DFT results

RuIrSi2 [P4/mmm] | r2SCAN | mean density of states in a window of roughly ±0.2 eV centred on EF: 0.597 states/eV per atom | mean magnitude of the group velocity on the Fermi surface: 3.793 10⁵ m/s